Calculated properties

- Si vacancy with added 3 H near the interface of SiO2 on the polar faces of 4H-SiC, 3.2 Å into the 4H-SiC from its (0001) silicon-face interface with SiO₂ (interface 1): DFT (r2SCAN) (remark: one site in one model; the defect moves or rebonds away from this site; not checked against measurements) binding energy (positive if bound) relative to 3 separate atoms of interstitial H 7.0 Å into the 4H-SiC (Fermi level at the VBM of 4H-SiC) 5.99 eV